ωB97M-V/SMD//B3LYP-D4 run on third transition state in the aqueous cleavage of the Si-Ge bond of SiH(GeH₃)(OH)-GeH₃ (a cluster model of SiGe) by water (helped by NH₃), 3 further explicit waters, etchant at 1 mol/L, associative path; at this point: H transfer finished: charge of the central Si in Knizia's intrinsic atomic orbital scheme = 1.23 e, leaving-germanium IAO charge = -0.10 e
ωB97M-V/SMD//B3LYP-D4 run on the second transition state in the aqueous cleavage of the Si-Si bond of SiH(SiH3)2-SiH3 (a cluster model of silicon) by F⁻, 1 further explicit water, etchant at 1 mol/L, associative path; at this point: Si-Si breaks finished: charge of the central Si in Knizia's intrinsic atomic orbital scheme = 0.71 e, leaving-silicon IAO charge = -0.28 e
ωB97M-V/SMD//B3LYP-D4 run on the third transition state in the aqueous cleavage of the Si-Ge bond of Si(GeH3)(OH)2-GeH3 (a cluster model of SiGe) by F⁻, 2 further explicit waters, etchant at 1 mol/L, associative path; at this point: H transfer finished: charge of the central Si in Knizia's intrinsic atomic orbital scheme = 1.62 e, leaving-germanium IAO charge = -0.12 e
ωB97M-V/SMD//B3LYP-D4 run on the third transition state in the aqueous cleavage of the Si-Sb bond of Si(OH)3-SbH2 (a cluster model of antimony-doped silicon) by HF, 3 further explicit waters, etchant at 1 mol/L, associative path; at this point: H transfer finished: charge of the central Si in Knizia's intrinsic atomic orbital scheme = 2.01 e, leaving-antimony IAO charge = -0.31 e